Compound, Symmetry, Functional, Result
KTlFe2I8, C2/m, r²SCAN+U+rVV10, V_zz at the Fe nucleus -0.77 ×10²¹ V/m²; iron electric field gradient (EFG) asymmetry parameter 0.22
Rb3SbS3, P213, r²SCAN+rVV10, V_zz at the Sb nucleus -26.5 ×10²¹ V/m²; antimony electric field gradient (EFG) asymmetry parameter 0.00; magnitude of e²qQ/h at the Sb site 348 MHz; highest pure quadrupole resonance frequency of antimony 105 MHz; V_zz at the S nucleus 14.6 ×10²¹ V/m²; sulfur electric field gradient (EFG) asymmetry parameter 0.11